{"compound": "isolated F atom on unsupported monolayer WSe2 (1H phase) with one upper-surface Se vacancy", "method": "RPBE-D3(0) on r2SCAN+rVV10 geometries", "remark": "barely checked against measurements", "energy released on binding the free atom at its most stable site [eV]": 3.79, "energy relative to ½ F2, at its deepest site [eV]": -2.81, "deepest-site energy with respect to the adsorbed atom on the undefected layer [eV]": -2.12}
{"compound": "Au adatom on Ir(110)", "method": "r2SCAN+rVV10", "remark": "this method missed its lab check on metal adatoms; the program warned about an electronic state; the slab's magnetism may be an artefact", "adsorption energy relative to the free atom (negative = bound) [eV]": -4.186}
{"compound": "reaction H2* + Cl* → HCl* + H* on Al-terminated RuAl(100) precovered with 5.6 Cl per nm²", "system": "supercell area of 1.07 nm²", "method": "r2SCAN+rVV10//rev-vdW-DF2", "remark": "the same calculation in rev-vdW-DF2 missed its lab check on clean surfaces' barriers; the search may have missed a lower arrangement of the layer; it binds differently on the clean surface; the clean surface's value is doubtful", "transition-state energy relative to that on the clean surface, both referenced to the gas phase [eV]": 0.00}
{"compound": "missing sulfur atom with 2 added fluorine atoms near the monolayer-WS2/amorphous-HfO2 interface", "system": "located in the single layer of WS2, 1.5 Å off interface #1", "method": "TASK", "remark": "one site in one model; includes a wider rearrangement of the stack; the same calculation in HSE06 missed its lab check", "(0/-1) charge transition level above the VBM of monolayer WS2 [eV]": 1.41}
{"compound": "α-cristobalite SiO2(101) surface with 4.9 single silanol groups per nm²", "system": "O atom (in C5H5O3Ru; bonded to O and C; one of 2 alike) of the adsorbed product of the step O-Ru(C5H5)* + O3 → O-Ru(C5H5O3)* (earlier: RuCp2 binds at O-H and loses Cp as CpH), adsorbed at a surface density of 0.61 × 10¹⁴ per cm²", "method": "r2SCAN+rVV10", "remark": "the product may have lower forms", "bond distance R(O–O) [angstrom]": 1.44, "length of the O–C bond [angstrom]": 1.44, "vertical offset Δz from the highest non-H atom of the pre-adsorption surface [angstrom]": 2.2}
{"compound": "4H-SiC", "space_group": "P63mc", "system": "Fe on Si's site, on the hexagonal site of Si, net spin 3 μB at charge +1 and 4 μB at charge 0", "method": "HISS", "remark": "the spin is unsure; such barriers missed their lab check, and real ones can be far lower", "nonradiative hole capture barrier in the Marcus approximation, charge state 0 before capture [eV]": 0.03}
{"compound": "HfZrO4 (hafnium zirconium oxide)", "space_group": "Pc", "system": "lanthanum-for-hafnium substitution neighboring a titanium-for-hafnium substitution (La_{Hf}–Ti_{Hf}), polar orthorhombic phase, Hf and Zr in alternate (001) planes, charge 0, spin 1/2, about C1 symmetry, nucleus: La with 8 O at 2.21 to 3.00 Å, part of the defect, 4.7 Å from the atom with the most spin", "method": "HSE06", "remark": "a lower, rearranged state exists", "∫(ρ↑ − ρ↓) dV over the atom's Voronoi cell [electrons]": 0.006, "l = 0 projected spin population in the atom's PAW sphere [electrons]": 0.001, "local p-channel spin population (PAW-sphere projection) [electrons]": 0.004, "atomic f spin population ρf (PAW sphere) [electrons]": 0.001}
{"compound": "monoclinic ZrO2", "space_group": "P2_1/c", "system": "tellurium-for-oxygen substitution (Te_{O}), charge +2, on the O site with 3 Zr at 2.05 to 2.16 Å, atom: O with 3 Zr at 2.14 to 2.30 Å and 1 Te at 2.20 Å, 2.2 Å from the defect", "method": "PBEsol ΔSCF on r2SCAN geometries", "remark": "such values missed their lab check", "oxygen 1s core-electron binding energy minus its value at the same site in the defect-free lattice [eV]": 0.72, "O 1s binding energy minus its site-averaged value in the defect-free lattice [eV]": 0.49}
{"compound": "Hf2Si2O5N2 (amorphous)", "system": "reaction Si-N + H2 → Si-H + H-N of one molecule with one Si-N bond, for a single 1.78 Å bond selected for a low-lying final state, target Si attached to 3 O and 1 N, leaving N 3-fold coordinated by Si at 116° and 120° to the bond", "method": "rev-vdW-DF2 on r2SCAN+rVV10 geometries", "remark": "barely checked against measurements; a learned potential made the glass; probably about 0.2 eV too low, to judge by coupled cluster on molecules; the search is unsure in glasses with a metal", "energy of the activated complex relative to the free gas and the bare glass [eV]": 1.52, "ΔE‡ relative to the molecule's lowest minimum beside the bond [eV]": 1.09}
{"compound": "CdF2(111)", "system": "reaction Cd* + pyridine(g) → Cd(py)* (py = pyridine) at a top Cd atom (originally bonded to 7 F), 1.50 nm² supercell", "method": "RPBE//r2SCAN+rVV10", "remark": "not checked against measurements", "energy of reaction for ligand uptake [eV]": -0.26}
{"compound": "amorphous oxide with a metal composition of In:Ga:Zn = 2:3:1", "system": "Zn atom (neighbours O at 1.88, 1.91, 2.09 and 2.18 Å; nearest metal Ga at 2.90 Å; 5.64 Å from the defect) at an O vacancy with one H 6.0 Å away (charge 0; as H on metal; the missing O was bonded to 1 In and 2 Ga; the metals nearest to the vacant site are In at 2.0 Å, Zn at 2.2 Å, Ga at 2.5 Å, Ga at 3.0 Å and In at 3.1 Å)", "method": "LAK on r2SCAN geometries", "remark": "a learned potential made the glass; this form is never the stable one in HSE06", "site-projected s spin magnetisation (PAW sphere) [electrons]": 0.006, "l = 1 projected spin population in the atom's PAW augmentation sphere [electrons]": 0.020, "d contribution to the atomic spin moment inside the PAW sphere [electrons]": 0.029}
{"compound": "Si", "space_group": "Fd-3m", "system": "Si-site O impurity at the Frank partial bounding an extrinsic stacking fault, Burgers vector 1/3⟨111⟩, line along ⟨110⟩, fault plane (111), core structure: 5/7 ring, with every atom fourfold, one defect per 15.4 Å of line", "method": "dielectric-dependent r2SCAN hybrid on r2SCAN geometries", "remark": "the same calculation in r2SCAN missed its lab check", "defect–dislocation binding energy for q = 0, positive for attraction [eV]": 2.23}
{"compound": "m-WO3(001), initially bare, θ(HCl) = 3.7 nm⁻²", "system": "removal of one surface atom as H2O(g), 1.08 nm² supercell", "method": "HSE06//r2SCAN+rVV10", "remark": "not checked against measurements; an upper bound", "lowest-energy removal cost among the sites examined, any ligands taken off the surface [eV]": 1.90}
{"compound": "ZrCp(NMe2)3 adsorbed on bare monoclinic HfO2(001)", "system": "coverage 0.95 per nm², intact", "method": "r2SCAN+rVV10", "remark": "not checked against measurements; partly dissociated, with a bond stretched by over 18%; the surface is metastable, as it has a lower form; a bond of the surface opens", "adsorption energy, negative when adsorption is favourable [eV]": -4.27}
{"compound": "the gas-phase oxygen transfer IrCl3 + N2O → IrOCl3 + N2", "method": "PW6B95-D3(BJ)//ωB97X-D3(BJ)", "remark": "the same calculation in ωB97M-V missed its lab check on activation energies; strong spin-orbit coupling is left out; a far lower saddle may exist", "298 K activation enthalpy for the triplet channel measured from the separated-reactant asymptote [kJ mol⁻¹]": 52.0}
{"compound": "amorphous Ga-Zn-O with Ga:Zn = 1:2", "system": "O atom (neighbours Ga at 1.93 Å (which has 3 O), Zn at 2.02 Å (4 O), Zn at 2.02 Å (4 O), Zn at 2.04 Å (4 O); 2.87 Å from the defect) at an O vacancy holding one H (charge 0; as H on metal; the missing O was bonded to 2 Ga and 1 Zn; nearest metals Zn at 1.7 Å, Ga at 2.1 Å, Ga at 2.1 Å, Ga at 3.4 Å and Zn at 3.4 Å)", "method": "r²SCAN", "remark": "not checked against measurements; a learned potential made the glass; it may ionize in a larger cell; this form is never the stable one in HSE06", "¹⁷O isotropic hyperfine coupling constant [MHz]": -82.0, "principal ¹⁷O HFCC (smallest in magnitude) [MHz]": -70.0, "oxygen-17 principal hyperfine parameter A of intermediate magnitude [MHz]": -70.0, "largest-magnitude principal value of the ¹⁷O hyperfine tensor [MHz]": -104}
{"compound": "thermal ALD of HfSi on Si-terminated HfSi(210) (axes b < c < a) from Hf(N(CH3)2)3Cp, then SiCl4, then H2", "system": "doses: 10 Pa for 2 s then 100 Pa for 10 s then 100 Pa for 10 s, with 5 s purges", "method": "a mean-field microkinetic model on RPBE//rev-vdW-DF2 (worse than guessing on published processes)", "remark": "this model missed its lab check; the model has no sink for the precursor's carbon, so any that stays limits growth; some by-products' volatility is assumed; no growth of HfSi; that may be false, as this functional puts deposition too far uphill", "net Hf gain per ALD cycle at a substrate temperature of 400 °C [atoms/nm²]": 0.00, "net Si gain per ALD cycle at a substrate temperature of 400 °C [atoms/nm²]": 0.00}
{"compound": "amorphous oxide with a metal composition of In:Ga:Zn = 3:1:1", "system": "O atom (neighbours Zn at 1.91 Å (which has 4 O), Zn at 1.97 Å (3 O), In at 2.04 Å (4 O); 2.39 Å from the defect) at an O vacancy (charge 0; the missing O was bonded to 2 In and 2 Zn; nearest metals Zn at 1.6 Å, Zn at 1.8 Å, In at 1.8 Å, In at 2.5 Å and Zn at 3.7 Å)", "method": "r2SCAN with a full core hole", "remark": "such values missed their lab check; a learned potential made the glass", "oxygen K-edge absorption threshold shift ΔE relative to the same atom in the absence of the defect [eV]": -0.31, "change in oxygen K-edge X-ray absorption centroid energy from that of the same atom without the defect [eV]": 0.09}
{"compound": "beta-Ga2O3", "space_group": "C2/m", "system": "carbon-for-oxygen substitution neighboring a magnesium-for-gallium substitution (C_{O}–Mg_{Ga}), charge +2, spin 1/2, on the O site with 3 Ga at a mean 1.91 Å and the Ga site with 6 O at a mean 2.00 Å, about C1 symmetry, nucleus: O with 1 C at 1.37 Å and 2 Ga at 1.94 to 2.19 Å, 1.37 Å from the atom with the most spin", "method": "r2SCAN on HSE06 geometries", "nuclear quadrupole coupling constant of ¹⁷O [MHz]": -6.84, "∫(ρ↑ − ρ↓) dV over the atom's Voronoi cell [electrons]": 0.078}
{"compound": "bare AlN(11-20)", "system": "reaction GaCl3(g) → GaCl2* + Cl* (dissociative adsorption; GaCl2 goes to the Al atom and Cl to the N atom) at two bonded surface atoms (bare Al and bare N), cell area 1.07 nm²", "method": "transition-state theory on RPBE//r2SCAN+rVV10", "remark": "r2SCAN+rVV10 missed its lab check on barriers", "decadic logarithm of the rate of passage over the barrier (s⁻¹ per empty site) starting from gas at 1 Torr and 1100 °C": -1.4, "decadic logarithm of the rate of passage over the barrier (s⁻¹ per empty site) starting from gas at 1 Torr and 1350 °C": -0.9, "decadic logarithm of the rate of passage over the barrier (s⁻¹ per empty site) starting from gas at 1 Torr and 1600 °C": -0.5, "log10 of the first-order rate constant in s⁻¹ for barrier crossing from the adsorbed state at 1100 °C": 3.8, "log10 of the first-order rate constant in s⁻¹ for barrier crossing from the adsorbed state at 1350 °C": 5.3, "log10 of the first-order rate constant in s⁻¹ for barrier crossing from the adsorbed state at 1600 °C": 6.4}
{"compound": "Si/Ti-terminated Ti5Si3(0001) with H at the transition state for inward diffusion", "system": "10.4 H/nm² (5/cell), weakest-bound adatom, surface ↔ subsurface (≤ 2.15 Å deep), most stable site of each, rest on the surface", "method": "rev-vdW-DF2", "remark": "the highest saddle may be that of a move along the surface; the saddle leads to a state with another adatom moved", "H vib. freq. (fixed host, lower of 2 modes ⊥ to path) [cm-1]": 963, "H local vibrational mode (LVM) frequency, higher of two normal to the migration path, host frozen [cm-1]": 1488}
{"compound": "TaN (tantalum nitride)", "space_group": "P-62m", "system": "ε polymorph, pulled along [2-1-10] with the five other stress components held at zero", "method": "r²SCAN", "remark": "not checked against measurements", "engineering tensile strain at peak stress [%]": 20}
{"compound": "exchange reaction SiHBr3(g) + AlH3(g) → SiH2Br2(g) + AlH2Br(g)", "method": "ωB97X-D3(BJ)", "entropy of reaction at 298 K and 1 bar [J/(mol K)]": 19.5, "ΔZPVE from reactants to products [kJ mol⁻¹]": 6.9}
{"compound": "vapor-phase oxidative addition (OA) step Rh(CH2CHCH2)(CO) + HF → RhH(CH2CHCH2)F(CO)", "method": "CCSD(T)//ωB97X-D3(BJ)", "remark": "the same calculation in ωB97M-V missed its lab check on activation energies; its basis overbinds saddles with such heavy atoms, so the barrier is probably too low", "singlet TS enthalpy relative to isolated reactants (T = 298 K) [kJ mol⁻¹]": 39.3}
{"compound": "Zr", "space_group": "P63/mmc", "system": "C trapped at a vacancy, C next to 6 Zr, including the vacancy's formation, C taken from diamond", "method": "PBEsol on rescaled r2SCAN geometries", "remark": "not checked against measurements; a site further from the vacancy may bind it more", "energy of solution ΔE_sol (ZPE not included) [eV]": 0.55}
{"compound": "amorphous In-Zn-O with In:Zn = 1:2", "system": "H atom (of a hydroxyl; nearest O at 0.984 and 1.75 Å; its O has Zn at 1.92 Å (which has 4 O), In at 2.14 Å (4 O)) at interstitial H (charge -1; as a hydroxyl; nearest metals Zn at 2.4 Å, Zn at 2.4 Å, In at 2.6 Å, In at 2.7 Å and Zn at 2.7 Å)", "method": "r²SCAN", "remark": "such values missed their lab check, which had only other elements; a learned potential made the glass; it may ionize in a larger cell; metals trap two of the electrons, and in HSE06 such forms are almost never as stable as charge +1; includes a lasting rearrangement of the glass", "quadrupolar coupling C_Q(²H) [MHz]": 0.230, "quadrupolar asymmetry parameter ηQ": 0.07}
{"compound": "InGaZnO4 (indium gallium zinc oxide)", "space_group": "P2/m", "system": "aluminum-for-gallium substitution neighboring a gallium vacancy (Al_{Ga}–V_{Ga}), Ga and Zn ordered in rows, charge -3, C1 symmetry, local vibrational mode: the 2nd highest of 2 found about its light atoms, mostly of atoms other than the defect's Al", "method": "PBEsol at r2SCAN's lattice", "remark": "its lab check passed, but had no case like this; may lie within the host's longitudinal optical band", "harmonic frequency [cm-1]": 684}
{"compound": "the aqueous cleavage of the Si-O bond of Si(OSiH3)2(OH)-OH (a cluster model of SiO2) by water (helped by H3PO4)", "system": "3 further explicit waters, etchant at 1 mol/L, associative path", "method": "ωB97M-V/SMD//B3LYP-D4", "remark": "this method missed its lab check; the change with temperature is unreliable", "ΔG‡(80 °C, largest rise from reactants or any earlier minimum) [kJ mol⁻¹]": 92.4, "log10 k (Eyring, per bond, k in s⁻¹, 80 °C, 1 M etchant)": -0.8, "ΔG‡(160 °C, largest rise from reactants or any earlier minimum) [kJ mol⁻¹]": 109.5, "log10 k (Eyring, per bond, k in s⁻¹, 160 °C, 1 M etchant)": -0.3}
{"compound": "clean InP(110) slab", "system": "F atom (bonded to P of the surface) of reacted ClF3 (split into Cl (on In and P), 2 × F (on In) and F (on P)), adsorbed at a surface density of 0.68 × 10¹⁴ per cm²", "method": "PBEsol ΔSCF on r2SCAN+rVV10 geometries", "remark": "its lab check passed, but had no case like this; other products may be lower", "F 1s BE (vs. E_vac of the adsorbate-free surface, one-point calibration to experiment) [eV]": 691.18}
{"compound": "oxidation of the Si–Ge bond in the SiGe cluster model Si(GeH3)(OH)2-GeH3 by H2O2 in aqueous solution", "system": "with 4 extra water molecules treated explicitly, 1 mol L⁻¹ etchant, oxidation via a multistep mechanism", "method": "ωB97M-V/SMD//B3LYP-D4", "remark": "this method missed its lab check; ωB97M-V's barriers for Ge and SiGe are far above those from measured etch rates", "gas-phase ΔEel part of the activation Gibbs energy at 25 °C [kJ mol⁻¹]": 33.3, "solvation part of ΔG_act (continuum model, T = 25 °C) [kJ mol⁻¹]": -8.8, "ΔZPVE term in ΔG‡ (25 °C) [kJ mol⁻¹]": 1.7, "thermal enthalpy component of the free energy barrier at 25 °C [kJ mol⁻¹]": -3.6, "entropic contribution (−TΔS‡) to the Gibbs free energy of activation at 25 °C [kJ mol⁻¹]": 61.8}
{"compound": "transition state for the gas-phase protolysis reaction BClI2 + HI → BI3 + HCl", "system": "singlet PES", "method": "ωB97X-D3(BJ)", "H···Cl separation in the nascent bond [angstrom]": 1.58, "BO_Mayer(H–Cl) of the forming bond": 0.41}
{"compound": "amorphous Ga-Zn-O with Ga:Zn = 2:1", "system": "O atom (bonded to 3 Ga; to 2 Ga without the defect; 2.96 Å from the defect) at an O vacancy holding two H (charge +2; as one H on metal and a hydroxyl; the missing O was bonded to 2 Ga and 1 Zn; nearest metals Zn at 1.7 Å, Ga at 1.8 Å, Ga at 3.1 Å, Ga at 3.3 Å and Ga at 3.3 Å)", "method": "HSE06 on r2SCAN geometries", "remark": "such values missed their lab check; a learned potential made the glass; includes a lasting rearrangement of the glass", "nuclear quadrupole coupling constant C_Q of ¹⁷O [MHz]": 5.58}